First-principles data

formula, case, method, remark, result
bare monoclinic ZrO2(-111), "ordered monolayer of the phosphonic acid C2H7O3P (R-PO(OH)2 → RPO3H* + H*, R = ethyl, H* on a surface anion), 2.25 molecules per nm², 1 per cell", rev-vdW-DF2, "protons moved, so the layer isn't quite the equation's product", mean number of bonds to the surface 3 per molecule; mean bond length from the molecule's O to the surface's Zr 2.18 Å
amorphous HfO2 film surface with an areal OH density of 6.7/nm², "reaction O-[C3H9Si]* + HfCl4 → O-HfCl3* + [C3H9Si]Cl at a full inhibitor layer of (dimethylamino)trimethylsilane (bound by SiMe3(NMe2) + H* → SiC3H9* + C2H7N; 2.5 per nm²), less one molecule per cell,, 1.19 nm² slab cell, gas phase at 10 Pa", transition-state theory on HSE06-D3(BJ)//r2SCAN+rVV10, not checked against measurements; one patch of a glass that a learned potential made; with estimated vibrations, "log10 of the net rate per site in s⁻¹, ignoring competing reactions (150 °C) -16.4; log10 of the net rate per site in s⁻¹, ignoring competing reactions (250 °C) -10.8; log10 of the net rate per site in s⁻¹, ignoring competing reactions (350 °C) -6.9"